DFT results

Calculations on a Zn atom (bonded to 4 O; 3.40 Å from the defect) at an O vacancy holding two H (charge 0; as two H on metals; the missing O was bonded to 2 In and 1 Zn; nearest metals In at 2.1 Å, In at 2.5 Å, Zn at 2.5 Å, Zn at 2.6 Å and Zn at 3.7 Å) in amorphous InGaZnO4 of low density (4.75 g/cm³) with LAK on r²SCAN geometries (remark: such values missed their lab check; a learned potential made the glass) yield a ⁶⁷Zn NQCC (C_Q) of 14.7 MHz.